{"compound": "amorphous HfO2 with 6.7 OH per nm²", "system": "N atom (in C6H19AlN3; bonded to 2 C and Al, and to Hf of the surface) of reacted Al(NMe2)3 (turned into C6H19AlN3 (with H from the slab, on Hf and O)), coverage 0.84 per nm²", "method": "r2SCAN ΔSCF on r2SCAN+rVV10 geometries", "remark": "not checked against measurements; one small patch, and a learned potential made the glass; other products may be lower", "N 1s BE shift referenced to N with 2 C and one Al as bonded neighbours in Al(NMe2)3 vapour [eV]": 0.17, "initial-state part of the N 1s shift (relative to N bonded to 2 C and Al in gaseous Al(NMe2)3) [eV]": 1.19, "final-state (screening) part of the N 1s shift (relative to N bonded to 2 C and Al in gaseous Al(NMe2)3) [eV]": -1.02}
{"compound": "Mo(110), with half a layer of O in threefold hollows (2×1)", "system": "N atom (in C9H24HfN3; bonded to 2 C and Hf, and to Mo of the surface) of reacted Hf(NEtMe)4 (split into C9H24HfN3 (on Mo and O) and C3H8N (on Mo)), coverage 0.55 per nm²", "method": "RPBE ΔSCF on r2SCAN+rVV10 geometries", "remark": "not checked against measurements; other products may be lower", "core-level N 1s binding-energy shift (relative to N bonded to 2 C and Hf in gaseous Hf(NEtMe)4, after adding the adsorbate-free surface's work function) [eV]": 0.34}
{"compound": "2H-aluminum nitride", "system": "substitutional Be impurity at the Al site, charge -1, atom: N with 1 Be at 1.83 Å and 3 Al at 1.86 Å, 1.8 Å from the defect", "method": "HSE06 ΔSCF on r2SCAN geometries", "remark": "such values missed their lab check", "N 1s core-level shift relative to the perfect crystal [eV]": -1.01}
{"compound": "wurtzite gallium nitride", "space_group": "P6_3mc", "system": "substitutional B impurity at the Ga site neighboring a substitutional In impurity at the Ga site, charge 0, atom: N with 1 B at 1.62 Å, 2 Ga at 1.98 to 1.99 Å and 1 In at 2.14 Å, 1.6 Å from the defect", "method": "HSE06 ΔSCF on r2SCAN geometries", "remark": "such values missed their lab check", "N 1s core-level shift relative to the perfect crystal [eV]": 0.06}